DFT results

formula  space group  system  method  remark  result
gas-phase ligand exchange SiH3N(CH3)2 + SiH(CH3)3 → SiH4 + Si(CH3)3(N(CH3)2)  -  -  ωB97X-D3(BJ)  -  ΔS‡(298 K, 1 bar) relative to separated reactants on the singlet surface -198.5 J/(mol K); vibrational zero-point component of Δ‡H on the singlet PES referenced to the separated reactants 8.7 kJ/mol
free-standing Hf0.5Zr0.5O2 slab (parent phase: tetragonal P42/nmc, orientation: (100), cation layers: 8)  -  Miller indices referred to a 3.6 × 3.6 × 5.2 Å cell, alternating Hf and Zr planes, 5 H2O adsorbed per 37 Å² cell on each surface  r2SCAN+rVV10  not checked against measurements; it may have no barrier to the lower form; only metastable  surface stress f_⊥ (perpendicular to the 5.18 Å cell edge, positive for tension) -1.88 N/m; shear surface stress abs(f_12) (axis 1 along the 5.18 Å lattice vector) 0.40 N/m
monoclinic ZrO2  P2_1/c  N at the O position adjacent to Al at the Zr position, ground-state structure at each charge state q  DD-r2SCAN  not checked against measurements  relaxation volume (charge state +3, electron reservoir at the VBM) -1.0 Å³; charge-state +3 relaxation volume, Fermi level pinned to the conduction band edge 0.0 Å³
amorphous In-Zn mixed oxide with a molar In-to-Zn ratio of 1:1  -  O atom (neighbours In at 2.15 Å (which has 6 O), In at 2.15 Å (5 O), Zn at 2.19 Å (4 O), In at 2.20 Å (5 O)), defect-free quenched configuration #6, spectral broadening 1 eV, measured ZnO peak used as the energy calibration standard  r2SCAN with half a core hole  not checked against measurements; a learned potential made the glass  O K-edge XANES peak height (absolute cross section, peak 1 of 4) 0.75 Mb; cross section at the 2nd of 4 maxima in the O K-edge NEXAFS 0.80 Mb; σ_abs at the 3rd of 4 O K-edge peaks 1.07 Mb; σ_peak (O K-edge, peak 4 of 4) 0.36 Mb